We ran r2SCAN on Ti6RuAlC4 (P-6m2) and found that its lattice constant a is 3.048 Å, its lattice constant c is 18.22 Å, its density is 5.246 g/cm³ and its mean distance to the nearest neighbour is 2.214 Å.
We ran GFN1-xTB (tight binding) on SnSi3Ge4 (P3m1) and found that its volume is 24.3 Å³ per atom.
When PdSnSe2 (R-3m) is calculated with WC (remark: without LO-TO splitting), the highest zone-center phonon is 151 cm⁻¹.
When Sc2Rh3Ge (R-3m) is calculated with MACE-MPA-0 (machine-learned potential), the lowest optical phonon at the zone centre (negative if imaginary) is 45.78 cm⁻¹.
We ran LDA+U on ThCr2Si2-type SmIr2Si2 and found that its magnetic moment is 1.19 μB per atom.
When YAu2Al (Fm-3m) is calculated with r2SCAN, the lowest optical phonon at the zone centre (negative if imaginary) is 63.29 cm⁻¹.
We ran LDA on CePdP (P63/mmc) and found that its volume is 18.9 Å³ per atom.
When BaCuIn (P-6m2) is calculated with PET-MAD-S 1.6 (machine-learned potential), the bulk modulus is 37 GPa.
We ran HISS on Li5NBr2 (Immm) and found that its calculated smallest direct gap is 3.978 eV.
When Hg2SnSiP4 (I-4) is calculated with PBEsol, the volume is 22.9 Å³ per atom.
When SrMg2O3 (Immm) is calculated with r2SCAN (remark: without LO-TO splitting), the highest zone-center phonon is 564 cm⁻¹.
When FrLaS2 (P63/mmc) is calculated with LAK (remark: doubtful: it includes the strain energy of another functional's geometry), the formation energy is -2.19 eV per atom.